Relaxed structures from a DFT study of the gas-phase insertion SiH3N(CH3)2 + GeH2 → CH3N(CH3)SiH2GeH3

They can include metastable forms and fragments. Learned potentials proposed many of the starting structures.

A free molecule (2 C, 1 Ge, 11 H, 1 N and 1 Si atoms, singlet), relaxed in ωB97X-D3(BJ):
16
pbc="F F F"
C 0.576 0.671 1.653
H 0.25 1.365 2.448
H 0.993 -0.224 2.14
H 1.393 1.166 1.09
N -0.547 0.308 0.807
C -1.178 1.446 0.161
H -0.486 1.997 -0.507
H -2.039 1.114 -0.439
H -1.551 2.159 0.918
Si -0.516 -1.206 -0.017
H -1.882 -1.481 -0.537
H -0.115 -2.257 0.956
Ge 1.004 -1.26 -1.845
H 0.649 -0.19 -2.895
H 2.446 -0.98 -1.378
H 1.003 -2.627 -2.555

The reactants' complex (2 C, 1 Ge, 11 H, 1 N and 1 Si atoms, singlet), relaxed in ωB97X-D3(BJ):
16
pbc="F F F"
C 1.229 -0.405 0.951
H 2.134 0.213 0.853
H 0.852 -0.305 1.978
H 1.485 -1.462 0.757
N 0.206 0.077 0.002
C 0.713 0.034 -1.383
H 1.051 -0.981 -1.649
H -0.082 0.349 -2.073
H 1.555 0.736 -1.483
Si -1.325 -0.826 0.177
H -1.661 -0.924 1.61
H -1.05 -2.198 -0.345
H -2.375 -0.197 -0.645
Ge -0.196 2.122 0.491
H -1.213 2.175 -0.735
H -1.322 1.593 1.496
